N-type conduction in Sn2MgO3 (Pnma) was studied in r2SCAN+SOC, where its Seebeck coefficient at 900 K (doping 1e+18 per cm³) equals -620 μV/K, its Seebeck coefficient at 900 K (doping 1e+19 per cm³) equals -425 μV/K, its Seebeck coefficient at 900 K (doping 1e+20 per cm³) equals -241 μV/K and its Seebeck coefficient at 900 K (doping 1e+21 per cm³) equals -110 μV/K.

Hole-type charge carriers in FeP4 (iron tetraphosphide) (C2221) was studied in HSE06+SOC, where its Seebeck coefficient at 900 K (doping 1e+18 per cm³) equals 730 μV/K, its Seebeck coefficient at 900 K (doping 1e+19 per cm³) equals 532 μV/K, its Seebeck coefficient at 900 K (doping 1e+20 per cm³) equals 337 μV/K and its Seebeck coefficient at 900 K (doping 1e+21 per cm³) equals 161 μV/K.

Within HSE06+SOC, n-type conduction in Al2GeTe4 (I-4) is found to have a Seebeck coefficient at 900 K (doping 1e+18 per cm³) of -275 μV/K, a Seebeck coefficient at 900 K (doping 1e+19 per cm³) of -440 μV/K, a Seebeck coefficient at 900 K (doping 1e+20 per cm³) of -258 μV/K and a Seebeck coefficient at 900 K (doping 1e+21 per cm³) of -110 μV/K.

Within HSE06+SOC, hole-type charge carriers in MgMoO4·H2O (P-1) (remark: The holes are so heavy that they may hop rather than move in bands, which the calculation assumes) is found to have a Seebeck coefficient at 900 K (doping 1e+18 per cm³) of 877 μV/K, a Seebeck coefficient at 900 K (doping 1e+19 per cm³) of 678 μV/K, a Seebeck coefficient at 900 K (doping 1e+20 per cm³) of 480 μV/K and a Seebeck coefficient at 900 K (doping 1e+21 per cm³) of 281 μV/K.